Simulation summary

PET-OMat-S (machine-learned potential) run on Sc4As3N in #221 finished: enthalpy of formation = -1.17 eV/atom
PET-OMat-S (machine-learned potential) run on Nb3SnS5Se3 in #156 (remark: doubtful: it includes the strain energy of another functional's geometry) finished: enthalpy of formation = -0.73 eV/atom
DFT-r2SCAN run on FeCo3Ni in #11 finished: enthalpy of formation = -0.03 eV/atom
DFT-PBEsol run on KBe4As3 in P4/mmm finished: enthalpy of formation = -0.25 eV/atom
DFT-HSE06 run on Sb2Te2Se in #71 (remark: doubtful: it includes the strain energy of another functional's geometry) finished: enthalpy of formation = -0.09 eV/atom
DFT-PBEsol run on InSbSSe2 in P3m1 (remark: doubtful: it includes the strain energy of another functional's geometry) finished: enthalpy of formation = -0.40 eV/atom
DFT-r2SCAN run on Ir6InAl in #123 finished: enthalpy of formation = -0.13 eV/atom
DFT-r2SCAN run on Ta2OsIr2NiZn2 in #21, C222 ordering (remark: doubtful: it includes the strain energy of another functional's geometry) finished: enthalpy of formation = -0.43 eV/atom
TM run on Sr3Ga2S6 in #139 finished: enthalpy of formation = -1.49 eV/atom
SevenNet-0 (machine-learned potential) run on CrFe2ZnN in #123 finished: enthalpy of formation = -0.23 eV/atom
DFT-r2SCAN run on Ir3CuAl4 in #139, ordering with I4/mmm symmetry, 42% of pairs unlike finished: enthalpy of formation = -0.84 eV/atom
DFT-PBEsol run on Pt5CuAl4 in #123 finished: enthalpy of formation = -0.84 eV/atom
DFT-PBEsol run on ZrCoNiCu in #47 finished: enthalpy of formation = -0.27 eV/atom
rVV10 run on Ge2H6Cl5SeTa in Cmc21 finished: enthalpy of formation = -0.60 eV/atom
SCAN+rVV10 run on FeRh4AgGa2 in #123 (remark: doubtful: it includes the strain energy of another functional's geometry) finished: enthalpy of formation = -0.39 eV/atom
DFT-r2SCAN run on Sn2GeSi5 in P1 finished: enthalpy of formation = 0.13 eV/atom
DFT-HSE06 run on Au5PbGe in #123 finished: enthalpy of formation = 0.06 eV/atom
DFT-r2SCAN run on PbSnZnTe3 in Imm2 finished: enthalpy of formation = -0.30 eV/atom
PET-OMAD-S (machine-learned potential) run on Ca2MgTl4Al2 in #2, ordering with P-1 symmetry, 33% of pairs unlike finished: enthalpy of formation = -0.16 eV/atom
MACE-MPA-0 (machine-learned potential) run on Au3Sn in #225 finished: enthalpy of formation = -0.04 eV/atom
BEEF-vdW run on NaHSe in P4/nmm (remark: doubtful: it relaxed to a cell whose proportions differ from the given one's by over 8%) finished: enthalpy of formation = -0.57 eV/atom [lab value: NaHSe (phase not stated): formation enthalpy = -27.8 kcal/mol, or -0.402 eV/atom (298 K)]
r2SCAN+SOC run on MgYRh2Ga2 in #164 finished: enthalpy of formation = -0.79 eV/atom
MS1 run on Ta2Co2SiGe in #6 (remark: doubtful: it includes the strain energy of another functional's geometry) finished: enthalpy of formation = -0.08 eV/atom
MACE-MPA-0 (machine-learned potential) run on UGa in #65, optimized from a Cmmm geometry finished: enthalpy of formation = 0.07 eV/atom
DFT-r2SCAN run on Y2Mn3CoSn4 in #115 finished: enthalpy of formation = -0.32 eV/atom
SevenNet-l3i5 (machine-learned potential) run on CsTlTcFCl5 in #105 finished: enthalpy of formation = -1.36 eV/atom
SevenNet-0 (machine-learned potential) run on AuSnAs in C2 (remark: doubtful: it relaxed to a cell whose proportions differ from the given one's by over 8%) finished: enthalpy of formation = -0.07 eV/atom
PET-MAD-S 1.6+D3(BJ) (machine-learned potential) run on MgZnHg2Te4 in #121 finished: enthalpy of formation = -0.50 eV/atom
DFT-r2SCAN run on GaSeO in #1 finished: enthalpy of formation = -1.12 eV/atom
DFT-PBEsol run on RuNiPtAl in F-43m finished: enthalpy of formation = -0.20 eV/atom
PET-OMAD-S (machine-learned potential) run on In2Al4N5Sb in #156 finished: enthalpy of formation = -0.63 eV/atom
DFT-PBEsol run on BaAuZn2Ga in I4mm finished: enthalpy of formation = -0.41 eV/atom